Ca4Si2Se7S in Pm / r2SCAN / low-frequency dielectric constant: 13
KRhSe2 in P-3m1 / PBEsol (remark: doubtful) / low-frequency dielectric constant: 14
InAl4N5 in Imm2 / PBEsol / low-frequency dielectric constant: 9
Sr2ZnTe2F2 in P-4m2, biaxially strained by +1.2% in the (100) plane / r2SCAN / low-frequency dielectric constant: 12